Simulation summary

crystal; space group; system; theory; surface energy γ [J/m^2]
(311)-oriented CmPt2 surface; Fd-3m; half a plane of Pt termination above Cm; DFT (r2SCAN); 1.62
(101)-oriented LaMnOSe2 surface; C2/m; O termination above Se; DFT (r2SCAN); 0.83
(011)-oriented NbCo2B surface; P21/c; Co termination above B; DFT (r2SCAN); 2.84
(001)-oriented Gd3Ir surface; Pnma; 2 Gd termination above Gd; DFT (r2SCAN); 1.23
rynersonite (calcium metatantalate); -; (010) face, half a plane of CaO2 termination above O; DFT (r2SCAN); 1.20
Ca3Pt7Al2; R-3m; (10-11) surface, ending in half a plane of Ca over Pt; DFT (r2SCAN); 1.42
Se2O5; P21/c; (10-1) surface, ending in half a plane of O over O, O, SeO, half a plane of O and Se; r²SCAN+rVV10; 0.19
(10-10)-oriented YZnAl surface; P63/mmc; half a plane of Y termination above ZnAl; DFT (r2SCAN); 1.74
(100)-oriented Rh2Sn surface; Pnma; Rh termination above Rh; DFT (r2SCAN); 1.68
Ag4P2S7; C2/c; (11-1) surface, ending in Ag over S; DFT (r2SCAN); 0.24
NiWO4 (nickel tungstate); P2/c; (110) face, O termination above O; r²SCAN+U; 1.00
NaYO2 (sodium yttrium oxide); C2/c; (001) face, O termination above NaY; DFT (r2SCAN); 0.83